Calculated properties

HSE06 predicts that the (010) surface of CaNb2O6 (space group C2/m) (7.6 Å film) has a surface energy σ of 0.86 J m-2.

r²SCAN+D3(BJ) predicts that a neutral S interstitial in TaW3S2Se6 (space group P-6m2) (48-atom cell, from the pure elements) has a defect formation enthalpy ΔHf of 1.68 eV.